Calculated properties

Within GAM, S substituting for P (site 2 of 2) in Ga3Al2P3Sb2 (Cm) (1 in 9) (remark: doubtful: it includes the strain energy of another functional's geometry) is found to have an energy of substitution of 0.46 eV.